First-principles data

[DFT (r2SCAN)] tetragonal spinel CuRh₂O₄, neutral Rh vacancy, Rh-rich conditions: formation enthalpy = 1.90 eV
[DFT (r2SCAN)] FeGa₃ (P4₂/mnm), (111) surface, Ga-terminated, with 2 Ga beneath, from the bulk band edges: electron affinity χ = 4.16 eV
[DFT (r2SCAN)] Cu₂BeGeS₄ (I4̄2m), neutral S vacancy, S-rich conditions: formation energy before relaxation = 3.38 eV, change in total magnetization = 0.0 μB
[DFT (r2SCAN)] CaAg₂(CO₃)₂ (R3̄), (011̄8) surface, O-terminated, with AgO beneath, from the bulk band edges: ionisation energy = 5.82 eV